Computed values

We ran r2SCAN on CsPaTeO6 (Imma) and found that its mass density is 6.11 g/cm3, its E_compound − E_competing phases is -70 meV atom⁻¹ and its cohesive energy per atom is 5.32 eV per atom.
We ran r2SCAN on Sc2Se3 (Fddd) and found that its mass density is 4.48 g/cm3, its E_compound − E_competing phases is -100 meV atom⁻¹ and its cohesive energy per atom is 5.10 eV per atom. In the lab, it shows a density of 4.55 g/cm³ (Sc2S3 type, orthorhombic, 298 K) and a cohesive energy of 4.91 eV per atom (heats of formation).
When Rb2Hf9N12 (P31m) is calculated with r2SCAN, the mass density is 9.72 g/cm3, the cohesive energy per atom is 6.74 eV per atom and the Fermi-level density of states is 0.161 per eV per atom.
We ran r2SCAN on Zr2Ti6N8Te (Cmmm) and found that its mass density is 5.12 g/cm3, its E_compound − E_competing phases is 103 meV atom⁻¹, its cohesive energy per atom is 6.46 eV per atom and its Fermi-level density of states is 0.27 per eV per atom.
When Mg3Co4GaSnGe3 (P4/nmm) is calculated with r2SCAN, the mass density is 6.26 g/cm3, the E_compound − E_competing phases is 33 meV atom⁻¹, the cohesive energy per atom is 3.64 eV per atom and the Fermi-level density of states is 0.39 per eV per atom.
We ran r2SCAN+rVV10 on LiSmS2 (C2/m) and found that its mass density is 4.33 g/cm3 and its E_compound − E_competing phases is 35 meV atom⁻¹.
We ran r2SCAN on SrCaY2Co2Ru2Si4 (P4mm) and found that its mass density is 5.04 g/cm3, its E_compound − E_competing phases is 55 meV atom⁻¹, its cohesive energy per atom is 5.07 eV per atom and its Fermi-level density of states is 0.58 per eV per atom.
When LiTlBa2Mg4W2O8(PO4)4 (C2/m) is calculated with r2SCAN+rVV10, the mass density is 4.75 g/cm3, the E_compound − E_competing phases is 129 meV atom⁻¹ and the cohesive energy per atom is 5.62 eV per atom.
We ran r2SCAN+D4 on Bi(TeO3)I (Pnma) and found that its mass density is 6.65 g/cm3 and its E_compound − E_competing phases is 42 meV atom⁻¹.
When Na3Ru4O12 (R-3) is calculated with r2SCAN, the mass density is 4.67 g/cm3, the E_compound − E_competing phases is 17 meV atom⁻¹, the cohesive energy per atom is 4.58 eV per atom and the Fermi-level density of states is 0.45 per eV per atom.
When LiSr3CdAsS3 (R3m) is calculated with r2SCAN, the mass density is 4.02 g/cm3, the E_compound − E_competing phases is 31 meV atom⁻¹ and the cohesive energy per atom is 4.00 eV per atom.
When Y2CoOs3Si4 (P4mm) is calculated with r2SCAN, the mass density is 9.47 g/cm3, the E_compound − E_competing phases is 127 meV atom⁻¹, the cohesive energy per atom is 6.25 eV per atom and the Fermi-level density of states is 0.74 per eV per atom.
When ordered Mn3Ge0.5Si0.5 (P4/mmm) is calculated with r2SCAN, the mass density is 7.19 g/cm3, the E_compound − E_competing phases is 0 meV atom⁻¹, the cohesive energy per atom is 3.71 eV per atom and the Fermi-level density of states is 0.43 per eV per atom.
When Al2WO6 (P-31m) is calculated with r2SCAN, the mass density is 6.62 g/cm3, the E_compound − E_competing phases is 35 meV atom⁻¹ and the cohesive energy per atom is 6.41 eV per atom.
When LaAlN2 (P212121) is calculated with r2SCAN, the mass density is 5.77 g/cm3 and the cohesive energy per atom is 5.71 eV per atom.
When Nb2TeBr3 (P-1) is calculated with r2SCAN+D4, the mass density is 5.92 g/cm3, the E_compound − E_competing phases is 46 meV atom⁻¹ and the Fermi-level density of states is 0.11 per eV per atom.
We ran r2SCAN on Mo11Re2Ge2 (I4/mmm) and found that its mass density is 11.33 g/cm3, its E_compound − E_competing phases is 102 meV atom⁻¹, its cohesive energy per atom is 5.64 eV per atom and its Fermi-level density of states is 0.60 per eV per atom.
When LiGeB6 (Cmce) is calculated with PBEsol, the mass density is 3.34 g/cm3 and the E_compound − E_competing phases is -21 meV atom⁻¹.
We ran r2SCAN+rVV10 on indium sesquiselenide (In2Se3) (I41/amd) and found that its mass density is 5.68 g/cm3, its E_compound − E_competing phases is -24 meV atom⁻¹ and its cohesive energy per atom is 3.34 eV per atom. When In2Se3 (P63/mmc) is measured, the density is 5.67 g/cm³. When In2Se3 (phase not stated) is measured, the cohesive energy is 3.05 eV per atom (heats of formation).
When Co2VSn (Fm-3m) is calculated with r2SCAN, the mass density is 8.95 g/cm3, the E_compound − E_competing phases is -2 meV atom⁻¹, the cohesive energy per atom is 4.43 eV per atom and the Fermi-level density of states is 0.91 per eV per atom.
When Sc3Ti3C5 (Cm) is calculated with r2SCAN, the mass density is 4.04 g/cm3, the E_compound − E_competing phases is 43 meV atom⁻¹, the cohesive energy per atom is 6.61 eV per atom and the Fermi-level density of states is 0.13 per eV per atom.
When ScNbGe2 (Pmn21) is calculated with r2SCAN+rVV10, the mass density is 6.75 g/cm3, the E_compound − E_competing phases is 100 meV atom⁻¹, the cohesive energy per atom is 5.44 eV per atom and the Fermi-level density of states is 0.15 per eV per atom.
When MgZn5O6 (Cm) is calculated with r2SCAN, the mass density is 5.25 g/cm3, the E_compound − E_competing phases is 27 meV atom⁻¹ and the cohesive energy per atom is 4.01 eV per atom.
When SrSi4O9 (Ima2) is calculated with r2SCAN, the mass density is 2.88 g/cm3, the E_compound − E_competing phases is 41 meV atom⁻¹ and the cohesive energy per atom is 6.36 eV per atom.